| formula | symmetry | system | method | remark | result |
|---|---|---|---|---|---|
| intermetallic Sc3ZnGa2 | P4/mmm, #123 | Si_Ga center, 1 out of 8 | DFT-PBEsol | - | density of states within about 0.4 eV of the Fermi level 0.566 states/eV per atom |
| intermetallic Cu5Sn | F-43m, #216 | Zn_Sn center, 1 out of 4 | LAK | - | density of states within about 0.4 eV of the Fermi level 0.368 states/eV per atom |
| lanthanum aluminum silicide (LaAl2Si2) | I4/mmm, #139 | - | DFT-r2SCAN | - | density of states within about 0.4 eV of the Fermi level 0.472 states/eV per atom |
| Ba3In4Ge2 | C2/m | - | DFT-HSE06 | - | density of states within about 0.4 eV of the Fermi level 0.226 states/eV per atom |
| HfTaB4 | P6/mmm | neutral Ta vacancy, 54-atom cell | DFT-HSE06 | - | density of states within about 0.4 eV of the Fermi level 0.152 states/eV per atom |
| intermetallic PdAu3Cu2In3 | P-62m, #189 | neutral Cu_i center, simulation box of 27 atoms | r2SCAN+SOC | - | density of states within about 0.4 eV of the Fermi level 0.308 states/eV per atom |
| intermetallic Pt2AgGa | P4/mmm, #123 | Al_Ga center, 1 out of 8 | DFT-PBEsol | - | density of states within about 0.4 eV of the Fermi level 0.255 states/eV per atom |
| intermetallic ZrNi4Cu | F-43m, #216 | neutral V_Cu center, simulation box of 24 atoms | DFT-HSE06 | - | density of states within about 0.4 eV of the Fermi level 0.469 states/eV per atom |
| Hf4Se7Te | P3m1 | - | rev-vdW-DF2 | doubtful: the average over energy may be far from the value at the Fermi level itself, and can even change the other way | density of states within about 0.4 eV of the Fermi level 0.187 states/eV per atom |
| intermetallic LaFeAl4 | Pmma, #51 | Pb_Al center (next to 6 Al, 2 Fe and 4 La), 1 out of 16 | HISS | - | density of states within about 0.4 eV of the Fermi level 0.295 states/eV per atom |
| RhNiSi2Ge2 | Cm | - | DFT-PBEsol | - | density of states within about 0.4 eV of the Fermi level 0.304 states/eV per atom; energy of mixing from RhNiSi4 and RhNiGe4 in the R-3m structure 33.02 meV/atom |
| Ti2Nb3CN4 | P-6m2, #187 | neutral V_Nb center (site 2 of 2), simulation box of 40 atoms | rev-vdW-DF2 | - | density of states within about 0.4 eV of the Fermi level 0.451 states/eV per atom |
| PuPt2Si2 | P4/nmm | - | DFT-PBEsol | not the ground state | density of states within about 0.4 eV of the Fermi level 1.756 states/eV per atom; spin polarisation near the Fermi level 71.68 %; largest spin moment on one atom 4.937 μB |
| Ta3WS7Se | Cm, #8 | I_S center (site 6 of 7), 1 out of 21 | HSE03 | - | density of states within about 0.4 eV of the Fermi level 0.432 states/eV per atom |
| Hf6C | P-31m | - | r2SCAN-L | - | density of states within about 0.4 eV of the Fermi level 0.762 states/eV per atom |
| intermetallic Hf2NiAl3 | P6_3/mmc, #194 | Mo_Hf center, 1 out of 12 | r2SCAN+rVV10 | - | density of states within about 0.4 eV of the Fermi level 0.715 states/eV per atom |